Simulation summary

According to PBEsol, Ge diffusion in bulk fcc Au (remark: the same calculation in r2SCAN missed its lab check) has a migration barrier of the pair of substitutional Ge and a vacancy on Au sites of 0.53 eV.